{"formula": "clean Cu(110) surface after addition of 8.4 N/nm²", "case": "recoil ejection of N from the surface, kick along the outward normal to the N atom, which has 4 N-Cu bonds to the surface and is outermost, 0.72 nm² cell at 0 K, one trajectory after a recoil of 6.308 eV", "xc": "r2SCAN molecular dynamics", "potential energy gained by the system at time 81.39 fs [eV]": 5.49}
{"formula": "Si(100)-(2×1), with one Br on each dimer atom", "case": "one impact of a neutral 5 eV Cl atom, incident along the normal, aimed at a point 0.1 Å from the highest Si atom, on a line that passes 0.77 Å from Br 2.1 Å above the top and 0.10 Å from Si at the top, slab at 0 K, depths below the host's highest atom, negative above it", "xc": "r2SCAN molecular dynamics", "remark": "one trajectory, not a mean", "potential energy gained by the system at time 78.4 fs [eV]": 0.30, "potential energy gained by the system at time 98.9 fs [eV]": 0.55, "potential energy gained by the system at time 119.8 fs [eV]": 0.90, "potential energy gained by the system at time 140.8 fs [eV]": 1.41, "potential energy gained by the system at time 182.8 fs [eV]": 2.51, "potential energy gained by the system at time 203.8 fs [eV]": 2.66}
{"formula": "HBr-dosed clean amorphous HfO2, 10.0 HBr/nm²", "case": "recoil ejection of H3O from the surface, kick along the outward normal to the group H3O as a whole, which has no covalent bonds to the surface and whose O lies 1.36 Å below the highest atom, 1.19 nm² cell at 0 K, one trajectory after a recoil of 6.074 eV", "xc": "r2SCAN molecular dynamics", "remark": "a learned potential made the glass", "potential energy gained by the system at time 6.65 fs [eV]": 0.22, "potential energy gained by the system at time 13.52 fs [eV]": 0.54, "potential energy gained by the system at time 20.25 fs [eV]": 0.75, "potential energy gained by the system at time 26.98 fs [eV]": 0.92, "potential energy gained by the system at time 34.29 fs [eV]": 1.18, "potential energy gained by the system at time 41.39 fs [eV]": 1.55}
{"formula": "TiN(100) with 2 O substituted for each N at 2.8 per nm², from the bare surface", "case": "recoil ejection of TiO3 from the surface, kick along the outward normal to the group TiO3 as a whole with ligands that it shared with its neighbours, which has 3 Ti-N and 8 O-Ti bonds to the surface and whose Ti lies 1.64 Å below the highest atom, 0.71 nm² cell at 0 K, one trajectory after a recoil of 19.26 eV", "xc": "r2SCAN molecular dynamics", "potential energy gained by the system at time 8.57 fs [eV]": 1.75, "potential energy gained by the system at time 17.62 fs [eV]": 4.97, "potential energy gained by the system at time 27.25 fs [eV]": 7.57, "potential energy gained by the system at time 39.85 fs [eV]": 9.30, "potential energy gained by the system at time 54.91 fs [eV]": 12.16, "potential energy gained by the system at time 76.51 fs [eV]": 15.43}
{"formula": "amorphous SiO2 with 1.4 free OH per nm²", "case": "one impact of a neutral 5 eV Cl atom, incident along the normal, aimed at a point 0.1 Å from the highest Si atom, on a line that passes 1.28 Å from O at the top and 1.96 Å from H 0.1 Å above the top, slab at 0 K, depths below the host's highest atom, negative above it", "xc": "r2SCAN molecular dynamics", "remark": "the total energy wasn't well conserved; one trajectory, not a mean; a learned potential made the glass", "potential energy gained by the system at time 1.3 fs [eV]": -0.09, "potential energy gained by the system at time 13.3 fs [eV]": -0.21, "potential energy gained by the system at time 25.3 fs [eV]": 0.07, "potential energy gained by the system at time 38.8 fs [eV]": 1.71, "potential energy gained by the system at time 50.8 fs [eV]": 2.50, "potential energy gained by the system at time 77.8 fs [eV]": 3.03}
{"formula": "bare amorphous Al2O3", "case": "one impact of a neutral 25 eV H atom, incident along the normal, aimed at a point 0.1 Å from the highest Al atom, on a line that passes 0.10 Å from Al 0.5 Å below the top and 1.69 Å from O at the top, slab at 0 K, depths below the host's highest atom, negative above it", "xc": "r2SCAN molecular dynamics", "remark": "one trajectory, not a mean; a learned potential made the glass", "potential energy gained by the system at time 0.1 fs [eV]": -0.05, "potential energy gained by the system at time 1 fs [eV]": -0.13, "potential energy gained by the system at time 1.9 fs [eV]": -0.24, "potential energy gained by the system at time 2.9 fs [eV]": 1.60, "potential energy gained by the system at time 4.1 fs [eV]": 23.83, "potential energy gained by the system at time 4.5 fs [eV]": 19.29}
{"formula": "half-monolayer O on Mo(110), (2×1) structure with O in threefold-coordinated hollow sites", "case": "one impact of a neutral 50 eV Ar atom, incident at 75° from the normal, on a line that passes 1.77 Å from O 1.1 Å above the top and 0.94 Å from O 1.1 Å above the top, slab at 0 K, depths below the host's highest atom, negative above it", "xc": "r2SCAN molecular dynamics", "remark": "one trajectory, not a mean", "potential energy gained by the system at time 153.8 fs [eV]": 3.46, "potential energy gained by the system at time 196.4 fs [eV]": 2.21}
{"formula": "bare (100)-oriented MgO surface", "case": "one impact of a neutral 25 eV Ar atom, incident along the normal, aimed at a point 0.1 Å from the highest Mg atom, on a line that passes 0.10 Å from Mg at the top and 0.09 Å from O 2.1 Å below the top, slab at 0 K, depths below the host's highest atom, negative above it", "xc": "r2SCAN molecular dynamics", "remark": "the total energy wasn't well conserved; one trajectory, not a mean", "potential energy gained by the system at time 187.1 fs [eV]": 7.86}